First-principles data

B at the Cd position in cadmoselite (CdSe) was studied in r2SCAN+rVV10 with HSE06 band edges (remark: this method missed its lab check), where its most positive stable charge state equals 1 e and its lowest stable net charge equals 0.00 e.
Within r2SCAN-D4//ωB97X-D3(BJ), the gas-phase dissociative electron attachment e⁻ + BHMe → BMe + H⁻ (remark: not checked against measurements) is found to have a thermodynamic energy threshold E$_{thr}$ at 0 K of 2.80 eV.
Within DFT-r2SCAN, H at an interstitial site adjacent to F at an interstitial site in diamond-cubic Ge (at the measured lattice, charge 0, C3v symmetry, local vibrational mode: the highest of 3, mainly a stretch of Ge-H) (remark: the structure may be metastable in r2SCAN; rough, as the stretch pulls hard on its neighbours) is found to have a vibrational frequency in the harmonic approximation of 2060 cm^-1, a vibrational wavenumber in the harmonic approximation using a cell with 64 sites and a single k point of 2063 cm^-1 and a harmonic frequency with the defect's H replaced by D of 1463 cm^-1.
Within HSE06 on r2SCAN+rVV10 geometries, wurtzite-structure GaN with 33.3% of its cation sites occupied by Lu (stress-free, single Ga$_{32}$Lu$_{16}$N$_{48}$ special quasirandom structure, collective polarization reversal through the hexagonal-BN-like intermediate) is found to have a calculated energy band gap (at the transition state) of 2.3 eV.
TaLiO$_3$ (#161) (LiNbO$_3$ prototype, uniaxial deformation normal to the (0001) plane, zero transverse strain) was studied in DFT-r2SCAN, where its Ta-O bond length (most elongated bond of this type) under a tensile strain of 0% equals 2.068 angstrom, its Ta-O bond length (most elongated bond of this type) under a tensile strain of 1.2% equals 2.079 angstrom, its Ta-O bond length (most elongated bond of this type) under a tensile strain of 3% equals 2.098 angstrom, its Ta-O bond length (most elongated bond of this type) under a tensile strain of 6% equals 2.139 angstrom and its Ta-O bond length (most elongated bond of this type) under a tensile strain of 9% equals 2.187 angstrom.
The removal of one surface atom as RuBr3(g) on bare Ru(0001) following bromine adsorption, 15.9 × 10¹⁴ cm⁻² Br added (0.76 nm² surface cell) was studied in r2SCAN+rVV10 (remark: not checked against measurements; a rebuilt layer, which a real surface needn't reach; an upper bound), where its E$_{rem}$, lowest value among the sites found, any ligands sourced from the surface equals 2.27 eV.
Within r2SCAN ΔSCF on r2SCAN+rVV10 geometries, a W atom (in F4HOW; bonded to 4 F and O, and to 2 O of the surface) of the adsorbed product of the step O-WF5* + H2O → O-WF4(OH)* + HF (earlier: WF6 binds at O-H and loses F as HF) on amorphous InGaZnO$_4$ with a surface OH density of 6.9 nm⁻² (adsorbate coverage of 0.86 per nm²) (remark: its lab check passed, but had no case like this; one small patch, and a learned potential made the glass; the surface is metastable, as it has a lower form; its calibration, in a metal, may not carry over; the product may have lower forms; less sure, as electrons probably drifted into a level that the hole pulls down; functionals disagree widely; less sure for a transition metal in a compound) is found to have a binding energy E$_b$ of the tungsten 4f7/2 level with respect to the vacuum level of the surface without adsorbates (calibrated to one measured line) of 41.80 eV.
The etch step *Ga + *OH + HF(g) + HF(g) → *Ga-F + HF(g) + H2O(g) (HF turning OH into H2O, with a second HF as the proton's relay) on GaAs(110), with one OH on each top Ga and one H on each top As (1.35 nm² surface cell) was studied in transition-state theory on r2SCAN+rVV10 (remark: not checked against measurements; the products lie above the transition state; the surface is metastable, as it has a lower form), where its log10(k/s⁻¹) from the adsorbed state at 25 °C equals 10.6, its log10(k/s⁻¹) from the adsorbed state at 250 °C equals 11.0 and its log10(k/s⁻¹) from the adsorbed state at 600 °C equals 11.2.
Si-Si bond oxidation by H$_2$SO$_5$ in water (silicon cluster model Si(SiH$_3$)$_2$(OH)-SiH$_3$) (stepwise oxidation by 1 molar preassociated etchant with 3 added explicit waters) was studied in ωB97M-V/C-PCM//B3LYP-D4 (remark: this method missed its lab check), where its ΔG$_{RC}$ relative to isolated reactants (T = 25 °C) equals 17.5 kJ mol⁻¹, its Gibbs free energy difference ΔG at 25 °C of transition state 1 (Si-O formation accompanied by H transfer) with respect to the sum of the isolated reactants equals 79.5 kJ mol⁻¹, its G$_{rel}$ of the intermediate (adduct, 25 °C, separated reactants as reference) equals 79.6 kJ mol⁻¹, its Gibbs energy at 25 °C of the second activated complex (formation of Si–O, scission of Si–Si and O–O, transfer of hydrogen) taking the separated reactants as zero equals 99.2 kJ mol⁻¹ and its Gibbs free energy of the product complex relative to the separated reactants at 25 °C equals -510.9 kJ mol⁻¹.
Within r2SCAN+rVV10//rev-vdW-DF2, surface decomposition of Co(CH$_2$CHCH)* to Co* + CH$_2$CHCH* on the mixed Co/Si termination of CoSi(100) (remark: this method puts whole depositions too far uphill; the energy of spin polarization is rev-vdW-DF2's; the slab's lower magnetic state isn't used) is found to have a Δ$_r$E for separately adsorbed species of 0.68 eV.
Within DFT-PBEsol, La/Al co-doped CaTiO$_3$ perovskite (4 La replacing Ca and 4 Al replacing Ti per 8 f.u.) (single SQS, zero stress, space group P1, pseudocubic axes with a ≤ b ≤ c) (remark: not checked against measurements; the perovskite cell's tilts and polarity may come from its cation order) is found to have a ⟨B–X–B⟩ angle (B = octahedral cation, X = bridging anion) of 161.2 degrees and a maximum angular distortion of the unit cell from 90° of 0.1 degrees.
an interstitial H2O (molecular or as 2 OH) in a-In-Ga-Zn-O with In:Ga:Zn = 10:1:1 (at a site beside a void where it rests at charge 0 as two hydroxyls, with O bonded to Zn at 2.11 Å, In at 2.16 Å, In at 2.26 Å, and O bonded to Zn at 2.10 Å, In at 2.14 Å, In at 2.39 Å) was studied in DFT-r2SCAN (remark: a learned potential made the glass; not checked against measurements, and a related check on crystals missed; one site in one model; includes a lasting rearrangement of the glass), where its ΔE(molecule → 2 OH) equals -1.04 eV.
Within PBE0-D3(BJ) on r2SCAN+rVV10 geometries, the reaction Si-O + HF → Si-F + H-O of one molecule with one Si-O bond in organosilicate glass (SiCOH) with one methyl group to each Si (modelled as Si22C22O33H66) (at one 1.63 Å bond picked as typical, with the attacked Si bonded to 3 O and 1 C, and the leaving O to 2 Si at an angle of 133° to the bond) (remark: not checked against measurements; the glass is a bond-switching model) is found to have a ΔE(free molecule + empty glass → pre-reaction complex) of -0.17 eV.
Zn at the Sn position adjacent to Sb at the Sn position in rutile SnO$_2$ (#136) (charge -1, atom: O with 1 Sb at 1.94 Å, 1 Sn at 2.04 Å and 1 Zn at 2.18 Å, 1.9 Å from the defect) was studied in HSE06 ΔSCF on r2SCAN geometries (remark: such values missed their lab check), where its O 1s core-level shift relative to the perfect crystal equals -0.64 eV.
Within DFT-r2SCAN, the (211) face of TiN (#225) (bulk cleaved between layers separated by 0.86 Å, 15.5 Å slab with Ti and N in each outermost layer, after relaxation in the 1×1 cell, Ti lying 0.62 Å inward of the outermost atom) (remark: r2SCAN probably overstates the clean faces' magnetism) is found to have a vertical shift from the bulk lattice site (positive towards the vacuum) of 0.06 angstrom, a displacement parallel to the surface from the ideal bulk site of 0.16 angstrom, a q$_{Bader}$ of 1.73 e, a shortest titanium-nitrogen distance of 1.89 angstrom and an atomic moment μ$_{at}$ of 0.02 μ_B.
Within DFT-r2SCAN, an O atom (bonded to 3 Ga; to 2 Ga without the defect; 2.49 Å from the defect) at interstitial H (charge -1; as H on metal; nearest metals Ga at 1.6 Å, Ga at 2.3 Å, Ga at 2.6 Å, Ga at 2.7 Å and Ga at 3.1 Å) in amorphous Ga2O3 (remark: such values missed their lab check; a learned potential made the glass; usually not the lowest form at this charge; includes a lasting rearrangement of the glass; the sign means little, as η is near 1) is found to have a ¹⁷O quadrupolar coupling constant C_Q of 5.27 MHz and a quadrupolar asymmetry of 0.98.